First-principles data

With r2SCAN+rVV10//rev-vdW-DF2, we obtain for the dissociation of adsorbed H₂O into adsorbed OH and H on CH₂CHCH₂-precovered Mo(110) (2.7 CH₂CHCH₂ per nm²) (1.12 nm² of surface per periodic cell) (remark: the same calculation in rev-vdW-DF2 missed its lab check on clean surfaces' barriers; any barrier to entering the layer is left out) an energy of the transition state relative to the gas-phase reactant of -0.27 eV.
With r2SCAN+rVV10//rev-vdW-DF2, we obtain for the reaction IrH(CO)4* → Ir(CO)4* + H* on Ir(111) (remark: the same calculation in rev-vdW-DF2 missed its lab check; it probably has a faster way to split; only an estimate, as no saddle converged; a reactant or product has no intact minimum) an energy of the transition state relative to the gas-phase reactant of -3.82 eV.
With optB88-vdW//rev-vdW-DF2, we obtain for the reaction N2H4* → NH2NH* + H* on Rh(111) precovered with 2.0 CH2CHCH2 per nm² (1.01 nm² cell) (remark: the same calculation in rev-vdW-DF2 missed its lab check on clean surfaces' barriers; any barrier to entering the layer is left out) an energy of the transition state relative to the gas-phase reactant of -0.45 eV.
Calculations on the dissociation of adsorbed HCOOH into adsorbed COOH and H on CO-precovered Ru(0001) (9.8 CO per nm²) (1.02 nm² of surface per periodic cell) with optB88-vdW//rev-vdW-DF2 (remark: the same calculation in rev-vdW-DF2 missed its lab check on clean surfaces' barriers; any barrier to entering the layer is left out) yield an energy of the transition state relative to the gas-phase reactant of -0.10 eV.